DFT results

formula; symmetry; functional; result
BeK2Rb2P2; R3m; DFT-r2SCAN; "mass density 2.215 g/cm³; mean distance to the closest neighbouring atom 2.784 Å; a-axis length 5.701 Å; unit-cell edge length c 25.58 Å; mean interatomic distance between rubidium and its 4 nearest neighbouring atoms 3.450 Å; mean interatomic distance between potassium and its 4 nearest neighbouring atoms 3.443 Å"
ScCaLiF6; P-6; DFT-r2SCAN; "mass density 3.562 g/cm³; mean distance to the closest neighbouring atom 2.101 Å; a-axis length 5.718 Å; unit-cell edge length c 3.390 Å; avg. NN distance at the Li site (9 neighbors) 2.435 Å"